r2SCAN meta-GGA predicts that HoScOs (Pnma, orthorhombic) (remark: 4f moments left out) has a net spin moment of 0.00 Bohr magnetons per atom.